| formula | space group | case | functional | remark | result | measured |
|---|---|---|---|---|---|---|
| Zr2Nb3C2N3 | R3m | at 6 GPa | r²SCAN | - | a-axis lattice constant 3.178 angstrom; c-axis length 38.74 angstrom; density 7.750 g/cm3; average nearest-neighbor distance 2.222 angstrom | - |
| ZnSnGe₂O₄ | Cm | - | LDA | - | theoretical band-gap energy 1.1 eV | - |
| WMoS4 | Cm | -2.4% biaxial strain in the (100) plane | GFN1-xTB (tight binding) | - | harmonic mean of the directional hole effective masses 0.839 m₀; strain energy 13.91 meV per atom; average in-plane stress (tensile positive) -5.638 GPa | - |
| NbMoN2 | Pmm2 | - | PBEsol | - | N(E) within ~0.2 eV of EF 0.388 states/eV per atom; average band velocity magnitude at EF 4.582 10⁵ m/s | - |
| Be2RuPt | P4/mmm | at 6 GPa | PBEsol | - | change in cell volume -2.365 % | - |
| NbV2MoSe6 | R3 | - | PW91 | doubtful: it includes the strain energy of another functional's geometry | formation energy -0.6 eV per atom | - |
| Ag₅CoSn₂ | Pmm2 | - | MACE-MPA-0 (machine-learned potential) | - | frequency of the lowest Γ-point optical mode (negative values denote imaginary frequencies) 29.55 1/cm | - |
| MnFeNi₆ | Pmm2 | - | MACE-MPA-0 (machine-learned potential) | - | formation energy -0.1 eV per atom | - |
| RuCoAl₂ | Fm-3m | - | MACE-MPA-0 (machine-learned potential) | - | bulk modulus B 203 GPa | - |
| W₆Cr₇ | R-3m | ε_biax = +1.5% in the (0001) plane | PBE | - | a-axis lattice constant 4.893 angstrom; c-axis length 26.34 angstrom; density 13.38 g/cm3; average nearest-neighbor distance 2.537 angstrom; shortest bond length from Cr to its first coordination sphere 2.429 angstrom; largest Cr–ligand distance in the first coordination shell 2.888 angstrom | - |
| ScAlN₂ | P3m1 | at the lattice parameters of InAlN₂ | r²SCAN | - | harmonic mean of the directional hole effective masses 2.346 m₀ | - |
| A-type La₂O₃ | - | ε_biax = +2% in the (0001) plane | PBE+SOC | - | theoretical direct gap Eg,dir 3.950 eV | La2O3 (C-form, Ia-3): optical gap = 5.6 eV (film, onset of strong absorption, UV absorption edge) |
| Mg₃ZnSi₄As₈ | P1 | - | PBE0 | - | theoretical direct gap Eg,dir 2.581 eV | - |
| TaN | P6₃/mmc | ε_biax = -4.5% in the (0001) plane | PET-OMat-S (machine-learned potential) | without LO-TO splitting | highest-frequency Γ mode without LO–TO splitting 610 1/cm | - |
| Ge₂Sb₂Te₅ | Cm | - | PET-OMAD-S (machine-learned potential) | - | V/N 30 Å³/atom | - |
| Ni₂InBi | P4mm | - | r²SCAN | - | V/N 18 Å³/atom | - |